Computed values

r2SCAN meta-GGA predicts that Ti2Mo4Ga3C3 (space group #15) has an electrons per atom (filled shells, Ga 4p) of 2.2, a band centre from the Fermi level (filled shells, Ga 4p) of -3.37 eV, an electrons per atom (filled shells, C 2p) of 3.1 and a band centre from the Fermi level (filled shells, C 2p) of -5.17 eV.

r2SCAN meta-GGA gives Mg3AuIn (space group #12) an electrons per atom (filled shells, Au 5d) of 9.8, a band centre from the Fermi level (filled shells, Au 5d) of -5.34 eV, an electrons per atom (filled shells, In 5s) of 1.6, a band centre from the Fermi level (filled shells, In 5s) of -5.73 eV, an electrons per atom (filled shells, In 5p) of 3.3 and a band centre from the Fermi level (filled shells, In 5p) of -2.57 eV.

r2SCAN meta-GGA gives ReAlGe (space group #107) an electrons per atom (filled shells, Re 5d) of 6.3, a band centre from the valence band top (filled shells, Re 5d) of -2.85 eV, an electrons per atom (filled shells, Al 3p) of 2.1, a band centre from the valence band top (filled shells, Al 3p) of -5.01 eV, an electrons per atom (filled shells, Ge 4s) of 1.2 and a band centre from the valence band top (filled shells, Ge 4s) of -9.52 eV.

r2SCAN meta-GGA gives KAc(SeO3)2 (space group #148) an electrons per atom (filled shells, Se 4p) of 2.1, a band centre from the valence band top (filled shells, Se 4p) of -4.79 eV, an electrons per atom (filled shells, O 2p) of 4.8 and a band centre from the valence band top (filled shells, O 2p) of -2.47 eV.

r2SCAN meta-GGA predicts that calcium indium sulfide (space group #74) has an electrons per atom (filled shells, In 5s) of 0.9, a band centre from the valence band top (filled shells, In 5s) of -5.93 eV, an electrons per atom (filled shells, In 5p) of 1.5, an electrons per atom (filled shells, S 3p) of 4.9 and a band centre from the valence band top (filled shells, S 3p) of -1.76 eV.

r2SCAN meta-GGA predicts that La2YRh4As3 (space group #115) has an electrons per atom (filled shells, Rh 4d) of 8.3, a band centre from the Fermi level (filled shells, Rh 4d) of -2.74 eV, an electrons per atom (filled shells, As 4s) of 1.5, a band centre from the Fermi level (filled shells, As 4s) of -11.88 eV, an electrons per atom (filled shells, As 4p) of 3.5 and a band centre from the Fermi level (filled shells, As 4p) of -4.15 eV.

r2SCAN meta-GGA predicts that Zr2Ni3 (space group Cmce) has an electrons per atom (filled shells, Zr 4d) of 3.1, a band centre from the Fermi level (filled shells, Zr 4d) of -2.38 eV, an electrons per atom (filled shells, Ni 3d) of 8.8 and a band centre from the Fermi level (filled shells, Ni 3d) of -2.38 eV.

r2SCAN meta-GGA gives ordered Li2Sr0.5Ca0.5SiO4 (space group #57) an electrons per atom (filled shells, Si 3p) of 0.9, a band centre from the valence band top (filled shells, Si 3p) of -3.42 eV, an electrons per atom (filled shells, O 2p) of 5.3 and a band centre from the valence band top (filled shells, O 2p) of -1.83 eV.

r2SCAN meta-GGA gives PdPt3Zn7 (space group #63) an electrons per atom (filled shells, Pd 4d) of 9.6, a band centre from the Fermi level (filled shells, Pd 4d) of -3.29 eV, an electrons per atom (filled shells, Pt 5d) of 9.3, a band centre from the Fermi level (filled shells, Pt 5d) of -3.71 eV, an electrons per atom (filled shells, Zn 3d) of 10 and a band centre from the Fermi level (filled shells, Zn 3d) of -7.56 eV.

r²SCAN+U gives MnP3O9 (space group P-1) an electrons per atom (filled shells, Mn 3d) of 4.8, a band centre from the valence band top (filled shells, Mn 3d) of -3.45 eV, an electrons per atom (filled shells, P 3p) of 1.1, a band centre from the valence band top (filled shells, P 3p) of -6.18 eV, an electrons per atom (filled shells, O 2p) of 5.0 and a band centre from the valence band top (filled shells, O 2p) of -3.53 eV.

r2SCAN meta-GGA predicts that La2IrPt3Sn4 (space group #115) has an electrons per atom (filled shells, Pt 5d) of 9.0, a band centre from the Fermi level (filled shells, Pt 5d) of -3.73 eV, an electrons per atom (filled shells, Sn 5s) of 1.4, a band centre from the Fermi level (filled shells, Sn 5s) of -8.11 eV, an electrons per atom (filled shells, Sn 5p) of 2.7 and a band centre from the Fermi level (filled shells, Sn 5p) of -3.55 eV.

r2SCAN meta-GGA gives strontium selenate (space group #63) an electrons per atom (filled shells, Se 4p) of 1.4, a band centre from the valence band top (filled shells, Se 4p) of -5.02 eV, an electrons per atom (filled shells, O 2p) of 4.9 and a band centre from the valence band top (filled shells, O 2p) of -1.90 eV.

r²SCAN+rVV10 predicts that ordered Cs1.5Rb0.5NpSe3 (space group #12) has an electrons per atom (filled shells, Cs 5p) of 6.0, a band centre from the valence band top (filled shells, Cs 5p) of -8.47 eV, an electrons per atom (filled shells, Rb 4p) of 6.0, a band centre from the valence band top (filled shells, Rb 4p) of -10.08 eV, an electrons per atom (filled shells, Np 6d) of 2.3 and an electrons per atom (filled shells, Np 5f) of 3.9.

r²SCAN+rVV10 gives C5H8Cu2N4 (space group Pna21) an electrons per atom (filled shells, H 1s) of 0.5 and a band centre from the valence band top (filled shells, H 1s) of -6.43 eV.

r2SCAN meta-GGA gives Hf2Cr4Zn3C3 (space group #15) an electrons per atom (filled shells, C 2p) of 3.3 and a band centre from the Fermi level (filled shells, C 2p) of -4.38 eV.

r2SCAN meta-GGA gives Mg2Ir5GeB2 (space group #127) an electrons per atom (filled shells, B 2p) of 2.6 and a band centre from the Fermi level (filled shells, B 2p) of -5.64 eV.

r2SCAN meta-GGA gives Ca5InSn4 (space group P4/mmm) an electrons per atom (filled shells, Sn 5p) of 3.5 and a band centre from the Fermi level (filled shells, Sn 5p) of -2.04 eV.

r2SCAN meta-GGA predicts that Ti3NbSn2N2 (space group #156) has an electrons per atom (filled shells, Sn 5p) of 2.8, a band centre from the Fermi level (filled shells, Sn 5p) of -3.75 eV, an electrons per atom (filled shells, N 2p) of 4.1 and a band centre from the Fermi level (filled shells, N 2p) of -5.82 eV.

r2SCAN meta-GGA gives Hg3O(AsO4) (space group #14) an electrons per atom (filled shells, Hg 5d) of 9.8, a band centre from the valence band top (filled shells, Hg 5d) of -5.11 eV, an electrons per atom (filled shells, As 4s) of 0.5, a band centre from the valence band top (filled shells, As 4s) of -8.81 eV, an electrons per atom (filled shells, As 4p) of 1.2 and a band centre from the valence band top (filled shells, As 4p) of -4.90 eV.

r2SCAN meta-GGA gives YbYGe2O7 (space group #5) an electrons per atom (filled shells, Yb 5d) of 1.1, a band centre from the valence band top (filled shells, Yb 5d) of -2.87 eV, an electrons per atom (filled shells, Yb 4f) of 13, a band centre from the valence band top (filled shells, Yb 4f) of -1.19 eV, an electrons per atom (filled shells, Y 4d) of 1.1 and a band centre from the valence band top (filled shells, Y 4d) of -2.85 eV.

r2SCAN meta-GGA gives Ba2AgZn4Ga3 (space group #115) an electrons per atom (filled shells, Ba 5p) of 6.0, a band centre from the Fermi level (filled shells, Ba 5p) of -13.44 eV, an electrons per atom (filled shells, Ag 4d) of 9.9, a band centre from the Fermi level (filled shells, Ag 4d) of -5.10 eV, an electrons per atom (filled shells, Zn 3d) of 10 and a band centre from the Fermi level (filled shells, Zn 3d) of -7.33 eV.

r2SCAN meta-GGA gives LaCu2Al4 (space group #62) an electrons per atom (filled shells, La 5d) of 2.4, a band centre from the Fermi level (filled shells, La 5d) of -2.14 eV, an electrons per atom (filled shells, La 4f) of 0.1, a band centre from the Fermi level (filled shells, La 4f) of -1.63 eV, an electrons per atom (filled shells, Cu 3d) of 9.7 and a band centre from the Fermi level (filled shells, Cu 3d) of -3.95 eV.

r2SCAN meta-GGA gives Ca2Ir3CuGe4 (space group P-4m2) an electrons per atom (filled shells, Ge 4p) of 3.0 and a band centre from the Fermi level (filled shells, Ge 4p) of -3.91 eV.

r2SCAN meta-GGA predicts that Bi2GeO5 (space group Pnma) has an electrons per atom (filled shells, Bi 6s) of 1.8, a band centre from the valence band top (filled shells, Bi 6s) of -8.30 eV, an electrons per atom (filled shells, Bi 6p) of 1.3, a band centre from the valence band top (filled shells, Bi 6p) of -3.81 eV, an electrons per atom (filled shells, Ge 4s) of 0.6 and a band centre from the valence band top (filled shells, Ge 4s) of -7.56 eV.

r2SCAN meta-GGA predicts that Ni9Zn2Al (space group #123) has an electrons per atom (filled shells, Ni 3d) of 8.9, a band centre from the Fermi level (filled shells, Ni 3d) of -1.93 eV, an electrons per atom (filled shells, Zn 3d) of 10, a band centre from the Fermi level (filled shells, Zn 3d) of -7.25 eV, an electrons per atom (filled shells, Al 3p) of 2.5 and a band centre from the Fermi level (filled shells, Al 3p) of -4.31 eV.

r²SCAN+rVV10 gives HgSn3SbAs (space group #11) an electrons per atom (filled shells, As 4p) of 3.5 and a band centre from the Fermi level (filled shells, As 4p) of -3.39 eV.

r2SCAN meta-GGA predicts that Zn2GeSiAs4 (space group I-42m) has an electrons per atom (filled shells, As 4s) of 1.7, a band centre from the valence band top (filled shells, As 4s) of -11.29 eV, an electrons per atom (filled shells, As 4p) of 4.0 and a band centre from the valence band top (filled shells, As 4p) of -3.29 eV.

r2SCAN meta-GGA gives Hf4VSn3 (space group I4/mcm) an electrons per atom (filled shells, Hf 5d) of 3.2, a band centre from the Fermi level (filled shells, Hf 5d) of -1.93 eV, an electrons per atom (filled shells, V 3d) of 3.9, a band centre from the Fermi level (filled shells, V 3d) of -1.41 eV, an electrons per atom (filled shells, Sn 5s) of 1.2 and a band centre from the Fermi level (filled shells, Sn 5s) of -8.28 eV.

r²SCAN+rVV10 predicts that TaRuTe4 (space group #31) has an electrons per atom (filled shells, Te 5p) of 4.1 and a band centre from the Fermi level (filled shells, Te 5p) of -3.13 eV.

r²SCAN+rVV10 gives Cs4ZrO4 (space group P21/c) an electrons per atom (filled shells, Cs 5p) of 5.9, a band centre from the valence band top (filled shells, Cs 5p) of -7.52 eV, an electrons per atom (filled shells, Zr 4d) of 2.1, a band centre from the valence band top (filled shells, Zr 4d) of -1.44 eV, an electrons per atom (filled shells, O 2p) of 5.1 and a band centre from the valence band top (filled shells, O 2p) of -0.81 eV.

r2SCAN meta-GGA predicts that Pd6GeSb2 (space group #189) has an electrons per atom (filled shells, Pd 4d) of 9.4, a band centre from the Fermi level (filled shells, Pd 4d) of -3.59 eV, an electrons per atom (filled shells, Ge 4s) of 1.4, a band centre from the Fermi level (filled shells, Ge 4s) of -9.96 eV, an electrons per atom (filled shells, Ge 4p) of 2.7 and a band centre from the Fermi level (filled shells, Ge 4p) of -4.81 eV.

r²SCAN+U gives Cu3Mn2F12·12H2O (space group #2) an electrons per atom (filled shells, H 1s) of 0.3, a band centre from the valence band top (filled shells, H 1s) of -7.69 eV, an electrons per atom (filled shells, F 2p) of 5.7 and a band centre from the valence band top (filled shells, F 2p) of -3.62 eV.